With r2SCAN+U shifted to the HSE06 gap, we obtain for SrLaMnFeO6 in Pmma, No. 51 a calculated optical absorption onset relative to E_g of 0.52 eV, a direct absorption onset at α = 10 μm⁻¹ of 2.80 eV, a direct-transition absorption coefficient α(589 nm) of 0.00 per μm and an ideal solar cell efficiency η (thickness L = 0.5 μm, direct absorption) of 10.7 %.
Calculations on Ba8P3NBr4 in R-3m, No. 166 with r2SCAN+rVV10 shifted to the HSE06 gap yield a calculated optical absorption onset relative to E_g of 0.05 eV, a direct absorption onset at α = 10 μm⁻¹ of 2.59 eV, a direct-transition absorption coefficient α(589 nm) of 4.0 per μm and an ideal solar cell efficiency η (thickness L = 0.5 μm, direct absorption) of 25.2 %.
Calculations on Li3TbSc2Se6 in C2/m, No. 12 with r2SCAN shifted to the HSE06 gap (remark: 4f levels left out) yield a calculated optical absorption onset relative to E_g of 0.88 eV, a direct absorption onset at α = 10 μm⁻¹ of 3.15 eV, a direct-transition absorption coefficient α(589 nm) of 0.00 per μm and an ideal solar cell efficiency η (thickness L = 0.5 μm, direct absorption) of 3.1 %.
With r2SCAN+U shifted to the HSE06 gap, we obtain for BaTi4O6 in Pmm2, No. 25 a calculated optical absorption onset relative to E_g of 0.35 eV, a direct absorption onset at α = 10 μm⁻¹ of 0.93 eV, a direct-transition absorption coefficient α(589 nm) of 35 per μm and an ideal solar cell efficiency η (thickness L = 0.5 μm, direct absorption) of 4.2 %.
Calculations on Ag2PdBr4 in Cmce, No. 64 with r2SCAN+rVV10 shifted to the HSE06 gap yield a calculated optical absorption onset relative to E_g of 0.25 eV, a direct absorption onset at α = 10 μm⁻¹ of 2.57 eV, a direct-transition absorption coefficient α(589 nm) of 3.5 per μm and an ideal solar cell efficiency η (thickness L = 0.5 μm, direct absorption) of 20.9 %.
Calculations on LiAgHfSe3 in P21/m, No. 11 with r2SCAN shifted to the HSE06 gap yield a calculated optical absorption onset relative to E_g of 0.25 eV, a direct absorption onset at α = 10 μm⁻¹ of 2.30 eV, a direct-transition absorption coefficient α(589 nm) of 3.1 per μm and an ideal solar cell efficiency η (thickness L = 0.5 μm, direct absorption) of 19.5 %.
With r2SCAN+U shifted to the HSE06 gap, we obtain for CsLuFeO3 in Cmcm a calculated optical absorption onset relative to E_g of 0.25 eV, a direct absorption onset at α = 10 μm⁻¹ of 3.87 eV, a direct-transition absorption coefficient α(589 nm) of 0.00 per μm and an ideal solar cell efficiency η (thickness L = 0.5 μm, direct absorption) of 6.6 %.
With r2SCAN+U shifted to the HSE06 gap, we obtain for Ra3Mn2RuO9 in R3m, No. 160 a calculated optical absorption onset relative to E_g of 0.29 eV, a direct absorption onset at α = 10 μm⁻¹ of 2.70 eV, a direct-transition absorption coefficient α(589 nm) of 1.4 per μm and an ideal solar cell efficiency η (thickness L = 0.5 μm, direct absorption) of 19.0 %.
With r2SCAN+U shifted to the HSE06 gap, we obtain for Mn3O4F2 in C2/m, No. 12 a calculated optical absorption onset relative to E_g of 0.21 eV, a direct absorption onset at α = 10 μm⁻¹ of 2.28 eV, a direct-transition absorption coefficient α(589 nm) of 1.6 per μm and an ideal solar cell efficiency η (thickness L = 0.5 μm, direct absorption) of 19.2 %.
With r2SCAN+U shifted to the HSE06 gap, we obtain for Co3Nb(PO4)4 in Pm, No. 6 a calculated optical absorption onset relative to E_g of 0.00 eV, a direct absorption onset at α = 10 μm⁻¹ of 3.00 eV, a direct-transition absorption coefficient α(589 nm) of 2.4 per μm and an ideal solar cell efficiency η (thickness L = 0.5 μm, direct absorption) of 18.3 %.
With r2SCAN shifted to the HSE06 gap+SOC, we obtain for YAgTe2 in R-3m, No. 166 a calculated optical absorption onset relative to E_g of 0.90 eV, a direct absorption onset at α = 10 μm⁻¹ of 2.69 eV, a direct-transition absorption coefficient α(589 nm) of 0.097 per μm and an ideal solar cell efficiency η (thickness L = 0.5 μm, direct absorption) of 9.6 %.
Calculations on ordered Mg0.25Cd0.75O in Cmmm, No. 65 with r2SCAN shifted to the HSE06 gap yield a calculated optical absorption onset relative to E_g of 1.52 eV, a direct absorption onset at α = 10 μm⁻¹ of 3.34 eV, a direct-transition absorption coefficient α(589 nm) of 0.053 per μm and an ideal solar cell efficiency η (thickness L = 0.5 μm, direct absorption) of 4.0 %.
Calculations on CuPtTeO6 in C2/c, No. 15 with r2SCAN shifted to the HSE06 gap yield a calculated optical absorption onset relative to E_g of 0.11 eV, a direct absorption onset at α = 10 μm⁻¹ of 2.89 eV, a direct-transition absorption coefficient α(589 nm) of 0.00 per μm and an ideal solar cell efficiency η (thickness L = 0.5 μm, direct absorption) of 9.1 %.
With r2SCAN+U+rVV10 shifted to the HSE06 gap, we obtain for GaV2Cl6 in C2/m, No. 12 a calculated optical absorption onset relative to E_g of 0.50 eV, a direct absorption onset at α = 10 μm⁻¹ of 1.85 eV and an ideal solar cell efficiency η (thickness L = 0.5 μm, direct absorption) of 16.4 %.
Calculations on 4H-ZnSe with r2SCAN shifted to the HSE06 gap yield a calculated optical absorption onset relative to E_g of 0.04 eV, a direct absorption onset at α = 10 μm⁻¹ of 3.84 eV, a direct-transition absorption coefficient α(589 nm) of 0.00 per μm and an ideal solar cell efficiency η (thickness L = 0.5 μm, direct absorption) of 12.6 %.
With r2SCAN+rVV10 shifted to the HSE06 gap, we obtain for Ba3BeZr6Cl18 in R-3c, No. 167 a calculated optical absorption onset relative to E_g of 0.04 eV, a direct absorption onset at α = 10 μm⁻¹ of 1.91 eV, a direct-transition absorption coefficient α(589 nm) of 0.00 per μm and an ideal solar cell efficiency η (thickness L = 0.5 μm, direct absorption) of 15.7 %.